Eu4MgZn3Ge4 (Imm2) by hybrid DFT (HSE06) => net spin moment 2.3 μB/atom
Rh4NiPtZn6 (I4/mmm, No. 139) by MACE-MPA-0 (machine-learned potential) => lowest optical phonon frequency at Γ (imaginary shown as negative) 69.07 cm⁻¹
Sn3Zn2SeTe4 (R3m) by DFT (r2SCAN) (remark: doubtful: it includes the strain energy of another functional's geometry) => E_form -0.3 eV per atom
Pb2Mg2SSe3 (P4mm, No. 99) by GLLB-SC => electron band mass 0.43 m0
CdInSbS (R3m, No. 160) by hybrid DFT (HSE06) => theoretical lowest direct bandgap 0.273 eV
Fe3MnPtNi7 (Pmmm, No. 47) by DFT (r2SCAN) => net spin moment 1.6 μB/atom
PtNi6Au (P4/mmm, No. 123), -1.5% isotropic strain within the (001) plane by EAM (force field) => volume per atom 12 A^3/atom
WPd4 (R-3m) by PET-OMat-S (machine-learned potential) => C44 54.86 GPa, VRH Poisson's ratio 0.365, polycrystalline longitudinal sound velocity 4.435 km s⁻¹, transverse wave speed c_T in a polycrystalline solid 2.043 km s⁻¹, θ_D from elastic constants 275.4 K